First-principles data

According to r2SCAN+rVV10, the reaction Ru(tmm)(CO)3 → Ru(tmm)(CO)2* + CO (Ru(tmm)(CO)3 = tricarbonyl(trimethylenemethane)ruthenium) at a full inhibitor layer of CF3COOH (bound by CF3COOH + OH* → C2O2F3* + H2O; 3.4 per nm²), less one molecule per cell, on OH-terminated amorphous SiO2 (4.1 OH nm⁻²) (cell footprint 1.45 nm²) (remark: an unconfirmed saddle; one patch of a glass that a learned potential made; the slab has a lower form) has a Bader atomic charge of the O atom taking part in the reaction, at the transition state of -1.47 e, a Bader atomic charge of the Ru atom taking part in the reaction, at the transition state of 0.85 e and a Bader atomic charge of the C atom taking part in the reaction, at the transition state of 1.14 e. At the r2SCAN+rVV10 level, the reaction Hf(NMe2)4 → HfC8H24N4(H)* (in which the surface's O-H bond parts, with what it took from the surface in brackets; Hf(NMe2)4 = tetrakis(dimethylamido)hafnium) at a full inhibitor layer of 1,3-dimethylimidazol-2-ylidene (bound by IMe + H* → C5H9N2*; 0.8 per nm²) on amorphous HfO2 with 6.7 OH per nm² (1.19 nm² cell) (remark: one patch of a glass that a learned potential made) shows a Bader atomic charge of the O atom taking part in the reaction, at the transition state of -1.34 e, a Bader atomic charge of the H atom taking part in the reaction, at the transition state of 0.57 e and a Bader atomic charge of the N atom taking part in the reaction, at the transition state of -1.24 e. At the r2SCAN+rVV10 level, the reaction O-H* + WCl5 → O-WCl4* + HCl at a full inhibitor layer of acetylacetone (enol) (bound by Hacac + OH* → C5H7O2* + H2O; 3.6 per nm²) on OH-terminated amorphous Al2O3 (7.2 OH nm⁻²) (cell footprint 1.11 nm²) (remark: a surface atom is drawn up, over an unknown barrier; an unconfirmed saddle; one patch of a glass that a learned potential made; the slab has a lower form) shows a Bader atomic charge of the O atom taking part in the reaction, at the transition state of -1.26 e, a Bader atomic charge of the H atom taking part in the reaction, at the transition state of 0.48 e, a Bader atomic charge of the W atom taking part in the reaction, at the transition state of 2.39 e and a Bader atomic charge of the Cl atom taking part in the reaction, at the transition state of -0.48 e. According to r2SCAN+rVV10, the etch step *GaF3 + HF(g) → *GaF3-F + H (on 1 O) (HF splitting its H-F bond) on fluorinated β-Ga2O3(010), with 2.9 terminal F and 8.7 bridging F per nm² (1.37 nm² cell) (remark: the surface is metastable, as it has a lower form; charges from the smooth valence density) has an atoms-in-molecules charge on the reacting oxygen atom in the transition structure of -1.30 e, an atoms-in-molecules charge on the reacting gallium atom in the transition structure of 2.10 e, an atoms-in-molecules charge on the reacting fluorine atom in the transition structure of -0.70 e and an atoms-in-molecules charge on the reacting hydrogen atom in the transition structure of 0.68 e.